Computed values

MS-PBEl gives Pd2Au5Zn (Pbam, #55) a density of states within about 0.4 eV of the Fermi level of 0.292 states/eV per atom. HSE06 gives a neutral magnesium antisite on the zirconium site (Mg_Zr) in MgZr2Sn (I4/mmm, #139) (36-atom host supercell) a density of states within about 0.4 eV of the Fermi level of 0.513 states/eV per atom. r²SCAN predicts that arsenic at the niobium position (As_Nb) in L12 NbRu3 (site fraction 1/8) has a density of states within about 0.4 eV of the Fermi level of 1.037 states/eV per atom. PBEsol gives gallium at the indium position (Ga_In) (site 3 of 3) in Sc3In5 (Cmmm, #65) (site fraction 1/20) a density of states within about 0.4 eV of the Fermi level of 0.626 states/eV per atom. LDA gives famatinite Cu3SbS4 a density of states within about 0.4 eV of the Fermi level of 0.251 states/eV per atom. r2SCAN-L gives PtCu3 (Pm-3m) a density of states within about 0.4 eV of the Fermi level of 0.496 states/eV per atom. LDA predicts that zirconium at the yttrium position (Zr_Y) (3-fold site) in Y2PTe (R3m, #160) (site fraction 1/14) has a density of states within about 0.4 eV of the Fermi level of 0.420 states/eV per atom. r²SCAN gives Co substituting for Ni (12-fold site) in LaNi6Cu6 (C2/m) (1 in 12) a density of states within about 0.4 eV of the Fermi level of 0.746 states/eV per atom, a spin polarisation near the Fermi level of -15.53 % and a largest spin moment on one atom of 1.845 μB. optB88-vdW predicts that Y6BiAs2S3 (P-1, #2) has a density of states within about 0.4 eV of the Fermi level of 0.346 states/eV per atom. MS-B86bl predicts that lithium at the magnesium position (Li_Mg) (next to 1 Cu, 9 Mg and 2 Y) in Mg11YCu (C2/m, #12) (4.55% Li substitution) has a density of states within about 0.4 eV of the Fermi level of 0.446 states/eV per atom. PBEsol gives indium at the silver position (In_Ag) (6-fold site) in YAg5 (F-43m, #216) (site fraction 1/20) a density of states within about 0.4 eV of the Fermi level of 0.459 states/eV per atom. LDA (VWN) predicts that WRu2Pt (P4/mmm, #123) has a density of states within about 0.4 eV of the Fermi level of 0.617 states/eV per atom. r²SCAN gives a neutral Se vacancy (site 4 of 4) in TiSnPt2Se8 (C2/m) (24-atom cell) a density of states within about 0.4 eV of the Fermi level of 0.229 states/eV per atom. r²SCAN gives arsenic at the chromium position (As_Cr) in L12 CrPt3 (Pm-3m, #221) (site fraction 1/8) a density of states within about 0.4 eV of the Fermi level of 1.066 states/eV per atom, a spin polarisation near the Fermi level of 48.02 %, a net spin moment of the cell of 22.88 μB and a largest spin moment on one atom of 3.241 μB. BEEF-vdW predicts that a neutral gold vacancy (V_Au) in Pd2AuSn (P4/mmm, #123) (32-atom host supercell) has a density of states within about 0.4 eV of the Fermi level of 0.483 states/eV per atom. r²SCAN predicts that Au6CuAl2 (Fmmm, #69) has a density of states within about 0.4 eV of the Fermi level of 0.285 states/eV per atom. r2SCAN+rVV10 gives Co substituting for Ni (next to 8 Cu and 2 Ni) in YNi3Cu9 (P-1) (1 in 6) a density of states within about 0.4 eV of the Fermi level of 0.488 states/eV per atom, a spin polarisation near the Fermi level of -11.44 %, a net spin moment of the cell of 2.065 μB and a largest spin moment on one atom of 1.726 μB. HSE06 gives a neutral nickel vacancy (V_Ni) (4-fold site) in AgNi5Te8 (I-4m2, #119) (28-atom host supercell) a density of states within about 0.4 eV of the Fermi level of 0.482 states/eV per atom. HSE06 gives a neutral P-on-C antisite (next to 3 Ti and 3 V) in Ti3VC2P2 (P3m1) (32-atom cell) a density of states within about 0.4 eV of the Fermi level of 0.293 states/eV per atom. HISS gives Ta3Co5 (Cmmm, #65) a density of states within about 0.4 eV of the Fermi level of 0.334 states/eV per atom. r2SCAN+SOC gives a neutral bismuth interstitial (Bi_i) in PtPd9Bi2 (P4/mmm, #123) (24-atom host supercell) a density of states within about 0.4 eV of the Fermi level of 0.705 states/eV per atom. optPBE-vdW predicts that Mg substituting for Zn in ZnSn2 (I4/mcm) (1 in 8) (remark: doubtful: it relaxed to a cell whose proportions differ from the given one's by over 8%) has a density of states within about 0.4 eV of the Fermi level of 0.457 states/eV per atom. HSE12s gives MoPtNi2 (Pnma, #62) a density of states within about 0.4 eV of the Fermi level of 0.524 states/eV per atom. PBEsol gives a neutral indium antisite on the strontium site (In_Sr) (site 1 of 2) in Sr3ScIn12 (P4/mmm, #123) (32-atom host supercell) a density of states within about 0.4 eV of the Fermi level of 0.497 states/eV per atom.